Computed values

Formula & Space group & System & Method & net μ_spin per cell [μ_B] & Highest spin magnetic moment among all atomic sites [μ_B] \\
\hline
K2PtTe2 & C2/m & P substituting for Te, 1 in 14 & DFT-PBEsol & 1 & 0.250 \\